Task: estimate the r²SCAN+D3(BJ)-ATM result for Ga5PAs3Sb (R3m).
Answer: V/N 23.1 Å3/atom

Task: estimate the GGA-PBEsol result for CaLaNS (R3m).
Answer: static dielectric constant 22.1